DFT results

manganese(II) bromide, two-dimensional crystal, +1% biaxial strain in its plane / r²SCAN / net magnetization: 1.67 μB per atom
HfPbSe2Te2, sheet / rSCAN / average DOS within approximately ±0.2 eV of the Fermi level: 0.369 states/eV per atom
MoS₈W₃ (P6̄m2, no. 187), -1.2% uniaxial strain along [0001] / PET-OMAD-S+D3(BJ) (machine-learned potential) / atomic volume: 16.3 Å3/atom
AsMg₂O₁₂Sb₃ (Cmm2, no. 35) / GGA-PBEsol (remark: without LO-TO splitting) / highest optical phonon frequency at Γ: 776 1/cm
BiInNi₂ (Immm, no. 71) / MACE-MPA-0 (machine-learned potential) / min. optical phonon freq. at Γ (imag. as negative): -56.59 1/cm
GaLiO₈W₂ (P2/c, no. 13), +4.5% shear strain between [001] and [010] / SevenNet-0 (machine-learned potential) / E_strained − E_unstrained: 4.578 meV per atom / tangential stress: 2.881 GPa
BaBi₄Pd₄Sr (C2/m, no. 12) / PET-OMAD-S (machine-learned potential) / formation energy per atom: -0.63 eV atom⁻¹
BeS₅TeZn₅ (P3m1, no. 156) / MACE-MPA-0 (machine-learned potential) / bulk modulus K: 67 GPa